Task: estimate the r²SCAN result for the (110) surface of BaLa2PtO5 (P4/mbm) (ending in half a plane of Ba2O2 over La).
Answer: surface relaxation Δz of the outer O atoms (relative to the slab center, outward positive) -0.03 Å

Task: estimate the r2SCAN+U result for a (110)-oriented LiMn$_2$O$_4$ surface (#12) (outermost layer a half-occupied layer of Mn, subsurface Li).
Answer: surface relaxation Δz of the outer Mn atoms (relative to the slab center, outward positive) -0.04 Å

Task: estimate the r²SCAN result for a (111)-oriented LaGaOS$_2$ surface (#57) (outermost layer GaS$_2$, subsurface O).
Answer: surface relaxation Δz of the outer Ga atoms (relative to the slab center, outward positive) -0.03 Å

Task: estimate the r2SCAN+U result for a (101) slab of beta-VO(SO$_4$) (outermost layer O, subsurface V).
Answer: surface relaxation Δz of the outer O atoms (relative to the slab center, outward positive) 0.71 Å